Simulation summary

[DFT-LDA] SiC (Imm2): highest zone-center phonon frequency of the computed cell = 932.3 cm^-1
[DFT-LDA] CuAu-ordered AlGaAs2: highest zone-center phonon frequency of the computed cell = 373.9 cm^-1
[GGA-PBEsol] luzonite-type Ga3AlAs4: highest zone-center phonon frequency of the computed cell = 355.0 cm^-1
[GGA-PBEsol] monoclinic Ga2Ag2SeS3 (C2, no. 5): highest zone-center phonon frequency of the computed cell = 344.7 cm^-1, excess enthalpy over a mechanical mixture of I-42d AgGaS2 and I-42d AgGaSe2 = 3.265 meV atom⁻¹
[r²SCAN] rhombohedral GaN (R-3m, no. 166): highest zone-center phonon frequency of the computed cell = 841.5 cm^-1
[GGA-PBE] ilmenite-type MgGeO3: highest zone-center phonon frequency of the computed cell = 665.1 cm^-1
[PET-OMat-S (machine-learned potential)] In4Sb3As (P-43m): highest zone-center phonon frequency of the computed cell = 179.3 cm^-1, excess enthalpy over a mechanical mixture of F-43m InAs and F-43m InSb = 10.79 meV atom⁻¹
[PET-OMat-S (machine-learned potential)] Ni6CuIn2Au3 (Pmm2): highest zone-center phonon frequency of the computed cell = 278.3 cm^-1
[rSCAN] diamond cubic Si (Fd-3m, no. 227): highest zone-center phonon frequency of the computed cell = 518.7 cm^-1
[GGA-PBEsol] rock-salt SnSe: highest zone-center phonon frequency of the computed cell = 90.69 cm^-1
[PET-OMat-S (machine-learned potential)] Bi2MnAlO6 (R3): highest zone-center phonon frequency of the computed cell = 593.1 cm^-1
[SevenNet-l3i5 (machine-learned potential)] rhombohedral Bi2CuKO6 (R32, no. 155): highest zone-center phonon frequency of the computed cell = 541.7 cm^-1
[SevenNet-0 (machine-learned potential)] tetragonal SnZrHf2O8 (I-42m, no. 121): highest zone-center phonon frequency of the computed cell = 685.4 cm^-1
[GGA-PBE] rhombohedral GeTiO3 (R-3, no. 148): highest zone-center phonon frequency of the computed cell = 665.0 cm^-1
[SevenNet-0 (machine-learned potential)] orthorhombic Zr2SrBaO6 (Pmm2, no. 25): highest zone-center phonon frequency of the computed cell = 777.4 cm^-1
[DFT-LDA] tetragonal TiHfPbSrO6 (I-4, no. 82): highest zone-center phonon frequency of the computed cell = 831.9 cm^-1
[PET-MAD-S 1.6 (machine-learned potential)] spinel SiGe2N4: highest zone-center phonon frequency of the computed cell = 891.2 cm^-1, excess enthalpy over a mechanical mixture of Fd-3m Ge3N4 and Fd-3m Si3N4 = 65.16 meV atom⁻¹
[GGA-PBE] rock-salt CsCl (Fm-3m): highest zone-center phonon frequency of the computed cell = 98.98 cm^-1
[PET-OMAD-S (machine-learned potential)] cubic Ag3Li (Fm-3m, no. 225): highest zone-center phonon frequency of the computed cell = 321.4 cm^-1
[PET-MAD-S 1.6 (machine-learned potential)] W2CrMoO12 (Amm2): highest zone-center phonon frequency of the computed cell = 1062 cm^-1
[GGA-PBEsol] orthorhombic GaInAl2Te4 (I222, no. 23): highest zone-center phonon frequency of the computed cell = 303.3 cm^-1
[MACE-MPA-0 (machine-learned potential)] monoclinic Ti4PbSrBa2O12 (Cm, no. 8): highest zone-center phonon frequency of the computed cell = 780.6 cm^-1, excess enthalpy over a mechanical mixture of Cm BaSrTi2O6 and Cm BaPbTi2O6 = -1.292 meV atom⁻¹
[GGA-PBEsol] TiGeO4 (Cmmm): highest zone-center phonon frequency of the computed cell = 798.5 cm^-1
[PET-MAD-S 1.6 (machine-learned potential)] monoclinic Si8Ge3C (Pm, no. 6): highest zone-center phonon frequency of the computed cell = 668.5 cm^-1
[rigid-ion Morse (force field)] ZnSiO3 (C2/m) (remark: doubtful: it relaxed to a cell whose proportions differ from the given one's by over 8%): highest zone-center phonon frequency of the computed cell = 967.1 cm^-1
[rev-vdW-DF2] trigonal ZnI2 (P-3m1, no. 164): highest zone-center phonon frequency of the computed cell = 159.6 cm^-1
[MACE-MPA-0+D3(BJ) (machine-learned potential)] Al3InN4 (Pmmm): highest zone-center phonon frequency of the computed cell = 749.3 cm^-1
[GGA-PBEsol] tetragonal SnBa6SiO10 (I-42m, no. 121): highest zone-center phonon frequency of the computed cell = 836.7 cm^-1
[PET-MAD-S 1.6 (machine-learned potential)] Sr2SbPSe6, 2D sheet: highest zone-center phonon frequency of the computed cell = 433.0 cm^-1
[bond-order (force field)] ZnCd3Te4 (P-43m): highest zone-center phonon frequency of the computed cell = 219.9 cm^-1, excess enthalpy over a mechanical mixture of F-43m ZnTe and F-43m CdTe = 10.14 meV atom⁻¹
[GGA-PBE] Zn4SeS3 (P-43m): highest zone-center phonon frequency of the computed cell = 294.8 cm^-1, excess enthalpy over a mechanical mixture of F-43m ZnS and F-43m ZnSe = 7.960 meV atom⁻¹
[MACE-MPA-0 (machine-learned potential)] CoNi4AlSi4 (Cmmm): highest zone-center phonon frequency of the computed cell = 373.8 cm^-1